First-principles data

Pt2SnBi, (001) film, about 15 Å thick ({10-10} on the underlying hexagonal axes), with P for the outermost Bi by DFT-r2SCAN (remark: doubtful) -> N(E) within ~0.2 eV of EF 0.519 states/eV per atom